Simulation summary

Q: What does r2SCAN meta-GGA give for boundary self-diffusion in fcc Ag along the Σ5 (210)[001] STGB (remark: this method missed its lab check)?
A: The v_Ag migration energy, [001] direction is 0.34 eV and the Ag SIA migration energy along [001] is 0.22 eV.